Simulation summary

crystal, symmetry, case, method, remark, result
Si, -, "substitutional C neighboring a N interstitial defect, charge 0, spin 1/2, about C1 symmetry, nucleus: Si with 1 N at 1.73 Å, 1 C at 1.91 Å and 1 Si at 2.37 Å, with the most spin", r2SCAN on HSE06 geometries, -, spin-up minus spin-down electron count in the atom's Voronoi cell 0.409 electrons
Si2N2O, Cmc21, "P on Si's site, charge -2, spin 1/2, about C1 symmetry, nucleus: Si with 1 O at 1.63 Å and 3 N at 1.72 to 1.76 Å, 3.13 Å from the atom with the most spin", r2SCAN on HSE06 geometries, this charge is never the stable one, spin-up minus spin-down electron count in the atom's Voronoi cell 0.007 electrons
monoclinic HfO₂, P2₁/c, "Ti on the Hf site neighboring an O vacancy defect, charge 0, spin 1, on the O site with 3 Hf at a mean 2.08 Å, about C1 symmetry, nucleus: Hf with 7 O at 2.06 to 2.26 Å, 3.33 Å from the atom with the most spin", HSE06, -, spin-up minus spin-down electron count in the atom's Voronoi cell 0.007 electrons; d-projected spin magnetization within the atom's PAW sphere 0.006 electrons
4H-SiC, -, "Co interstitial defect, 4H polytype, charge 0, spin 1/2, about Cs symmetry, nucleus: Si with 4 C at 1.86 to 1.98 Å and 1 Co at 2.24 Å, 2.24 Å from the atom with the most spin", HSE06, this charge is never the stable one, spin-up minus spin-down electron count in the atom's Voronoi cell -0.009 electrons; s-projected spin magnetization within the atom's PAW sphere -0.001 electrons; local p-channel spin population (PAW-sphere projection) -0.006 electrons; d-projected spin magnetization within the atom's PAW sphere 0.002 electrons
alpha-quartz SiO2, P3221, "Mg on Si's site next to N on O's site, charge +1, spin 1, about C1 symmetry, nucleus: Si with 3 O at 1.59 to 1.60 Å and 1 N at 1.93 Å, 1.93 Å from the atom with the most spin", DD-PBE0 on HSE06 geometries, -, spin-up minus spin-down electron count in the atom's Voronoi cell 0.034 electrons
beta-Si3N4, P63/m, "Fe on Si's site, charge 0, spin 2, about Cs symmetry, nucleus: Si with 4 N at 1.71 to 1.74 Å, 3.08 Å from the atom with the most spin, mean of 6 alike", HSE06, the ground state is unsure, spin-up minus spin-down electron count in the atom's Voronoi cell 0.013 electrons; s-projected spin magnetization within the atom's PAW sphere 0.002 electrons; local p-channel spin population (PAW-sphere projection) 0.005 electrons; d-projected spin magnetization within the atom's PAW sphere 0.005 electrons